DFT results

Within r2SCAN+rVV10, amorphous InSeS (atomic ratio In:Se:S = 6:67:27) (remark: a learned potential made the glass; its conductivities tend to be high) is found to have a glass-limit thermal conductivity at 300 K from Cahill's formula of 0.25 W/(m K), a high-temperature amorphous limit of thermal conductivity (Cahill–Pohl) of 0.25 W/(m K), a P-wave velocity V<sub>P</sub> of 2.11 km/s and a transverse sound velocity of 1.12 km/s.
amorphous Sn<sub>11.4</sub>In<sub>11</sub>Al<sub>9.8</sub>Zn<sub>7</sub>O<sub>60.9</sub> was studied in r2SCAN+rVV10 (remark: a learned potential made the glass), where its density equals 5.81 g/cc.
amorphous La95Sc5 oxynitride with 19% N was studied in r2SCAN with HSE06's shift (remark: a learned potential made the glass), where its calculated optical band gap E<sub>g</sub> from the Tauc plot equals 2.972 eV and its refractive index at a wavelength of 633 nm equals 2.242.
Mo on Si's site in amorphous SiO2 was studied in DFT-HSE06 (remark: this method missed its lab check; a learned potential made the glass; HSE06 spreads holes too much in silica; often inside a band), where its trap level σ over sites (vertical transition 0 → -1, energies from E<sub>v</sub>) equals 0.24 eV.
amorphous GeAsSe (atomic ratio Ge:As:Se = 38:28:34) was studied in r2SCAN+rVV10 (remark: a learned potential made the glass), where its density equals 4.80 g/cc.
amorphous SiB<sub>0.091</sub>C<sub>0.208</sub> (ρ = 2.183 g/cm³) was studied in r2SCAN+rVV10 (remark: a learned potential made the glass), where its Young modulus equals 118.973 GPa, its avg. bond length equals 2.204 angstrom, its formation energy equals 0.334 eV per atom and its hydrostatic pressure equals -5.013 GPa.
Within DFT-r2SCAN, amorphous CoFeB (atomic ratio Co:Fe:B = 54:20:26) (remark: a learned potential made the glass) is found to have a harmonic specific heat at 100 K of 0.220 J/(g K), a harmonic specific heat at 150 K of 0.322 J/(g K), a harmonic specific heat at 200 K of 0.386 J/(g K), a harmonic specific heat at 250 K of 0.428 J/(g K), a harmonic specific heat at 300 K of 0.456 J/(g K) and a harmonic specific heat at 400 K of 0.490 J/(g K).
amorphous ZrCuTi (atomic ratio Zr:Cu:Ti = 53:35:12) was studied in DFT-r2SCAN (remark: a learned potential made the glass), where its density equals 6.865 g/cc, its average coordination number Z equals 12.16, its avg. bond length equals 2.961 angstrom and its formation energy equals 0.004 eV per atom.
Within r2SCAN+rVV10, amorphous GeTeSe (atomic ratio Ge:Te:Se = 32:60:8) (remark: a learned potential made the glass) is found to have a density of 5.31 g/cc.
Within DFT-r2SCAN, amorphous GeSe (atomic ratio Ge:Se = 47:53) (remark: a learned potential made the glass) is found to have a total dielectric constant (electronic + ionic) of 20.154.
amorphous MoWNiSi (atomic ratio Mo:W:Ni:Si = 38:18:13:31) was studied in DFT-r2SCAN (remark: a learned potential made the glass), where its density equals 10.0 g/cc.
Within r2SCAN+rVV10, amorphous AsSbTeSe (atomic ratio As:Sb:Te:Se = 5:49:16:30) (remark: a learned potential made the glass) is found to have a density of 5.595 g/cc, a Young modulus of 22.196 GPa, an average coordination number Z of 2.737, an avg. bond length of 2.763 angstrom and a formation energy of -0.058 eV per atom.